Simulation summary

HSE06 on r2SCAN+rVV10 geometries predicts that 3R-type bilayer BN with stacking sequence Ab-Bc (biaxial strain of +4%, stacking sequence read from the bottom up, capital letters denote anions) (remark: not checked against measurements) has a difference in mean electrostatic potential at the atomic sites (upper layer minus lower) of 130.9 mV.
r2SCAN+rVV10 gives parallel-stacked bilayer MoS2 in AbA BcB registry (stacking listed bottom to top, anions in uppercase) (remark: not checked against measurements) a difference in mean electrostatic potential at the atomic sites (upper layer minus lower) of -53.0 mV and an areal density of electrons transferred from the bottom to the top layer of 1.70 ×10¹² cm⁻².
HSE06 on r2SCAN+rVV10 geometries predicts that a parallel bilayer of InSe in AbbA BccB stacking (under a vertical pressure of 1 GPa, sites lettered from the bottom, anions in capitals) (remark: not checked against measurements) has a difference in mean electrostatic potential at the atomic sites (upper layer minus lower) of -1.4 mV.
HSE06 on r2SCAN+rVV10 geometries predicts that α-In2Se3-structured bilayer Ga2Se3 with cation coordination 4-6-6-4 and site sequence AbBcA BaCcB from bottom to top (stacking listed bottom to top, anions in uppercase) (remark: not checked against measurements) has a difference in mean electrostatic potential at the atomic sites (upper layer minus lower) of 29.0 mV.
rev-vdW-DF2 with spin-orbit coupling predicts that 2L α-In2Se3 (AbBcA/BaCcB, tetrahedral sides outward) (at 1 GPa vertical pressure, sites listed from the bottom up, capitals for anions) (remark: not checked against measurements; a layer's own planes slip at some shifts, so it may keep its form only by symmetry) has a difference in mean electrostatic potential at the atomic sites (upper layer minus lower) of 42.7 mV.
rev-vdW-DF2 with spin-orbit coupling gives an antiparallel bilayer of HfS2 in AbC AcB stacking (at -2% biaxial strain, sites lettered from the bottom, anions in capitals) (remark: not checked against measurements) a difference in mean electrostatic potential at the atomic sites (upper layer minus lower) of 55.8 mV.
HSE06 on r2SCAN+rVV10 geometries gives α-In2Se3-structured bilayer Ga2S3 with cation coordination 4-6-6-4 and site sequence AbBcA BaCcB from bottom to top (stacking listed bottom to top, anions in uppercase) (remark: not checked against measurements) a difference in mean electrostatic potential at the atomic sites (upper layer minus lower) of 13.2 mV.